{"compound": "β-trisilicon tetranitride", "system": "P–Hf complex (P_{Si}–Hf_{Si}), charge +1, atom: Hf with 5 N at 1.98 to 2.78 Å, part of the defect", "method": "r2SCAN ΔSCF", "remark": "such values missed their lab check, which had only other elements; the frozen core may make Hf's shifts 10 to 20% too large", "core-level Hf 4f binding-energy shift (relative to Hf on Si's site at charge 0) [eV]": 0.66, "initial-state part of the Hf 4f shift (relative to Hf on Si's site at charge 0) [eV]": 0.68, "final-state (screening) part of the Hf 4f shift (relative to Hf on Si's site at charge 0) [eV]": -0.02}
{"compound": "HfSiO4", "space_group": "I41/amd", "system": "F on O's site next to P on Si's site, charge 0, atom: Hf with 7 O at 2.10 to 2.26 Å and 1 F at 2.20 Å, 2.2 Å from the defect", "method": "HSE06 ΔSCF on r2SCAN geometries", "remark": "such values missed their lab check, which had only other elements; the frozen core may make Hf's shifts 10 to 20% too large", "core-level Hf 4f binding-energy shift (relative to the perfect crystal) [eV]": 0.13}
{"compound": "HfO2/SiO2 gate stack on Si(110)", "system": "Hf atom (bonded to 6 O at 1.86 to 2.57 Å; 2.5 Å from the defect's centre; 2.2 Å into the amorphous HfO2 from the SiO2/HfO2 interface nearest the channel's lower face) at interstitial H (charge +1; 1.2 Å into the amorphous HfO2 from the SiO2/HfO2 interface nearest the channel's lower face) in a stack", "method": "r2SCAN ΔSCF on HSE06 geometries", "remark": "atoms' shifts narrowly missed their lab check; one small model of the interface; without the defect, a final state kept from drawing electrons into an empty level; a final state kept from drawing electrons into an empty level; the frozen core made Hf's shifts 21% too large in test molecules", "core-level Hf 4f binding-energy shift (relative to the same atom without the defect) [eV]": 0.46}
{"compound": "single-layer WSe2 with an amorphous HfO2 overlayer", "system": "Hf atom (bonded to 6 O at 1.98 to 2.34 Å; 2.4 Å from the defect's centre; 2.5 Å into the amorphous HfO2 from the interface) at an O vacancy (charge +2; 1.5 Å into the amorphous HfO2 from the interface) in a stack", "method": "r2SCAN ΔSCF on HSE06+D3(BJ) geometries", "remark": "atoms' shifts narrowly missed their lab check; one small model of the interface; includes a wider rearrangement of the stack; the frozen core made Hf's shifts 21% too large in test molecules", "core-level Hf 4f binding-energy shift (relative to the mean line inside the amorphous HfO2 without the defect) [eV]": 0.23}
{"compound": "single-layer WS2 with an amorphous HfO2 overlayer", "system": "Hf atom (bonded to 6 O at 2.05 to 2.23 Å; 2.4 Å from the defect's centre; 5.6 Å into the amorphous HfO2 from the interface) at an O vacancy (charge +2; 6.2 Å into the amorphous HfO2 from the interface) in a stack", "method": "r2SCAN ΔSCF on HSE06+D3(BJ) geometries", "remark": "atoms' shifts narrowly missed their lab check; one small model of the interface; includes a wider rearrangement of the stack; the frozen core made Hf's shifts 21% too large in test molecules", "core-level Hf 4f binding-energy shift (relative to the same atom without the defect) [eV]": 0.75}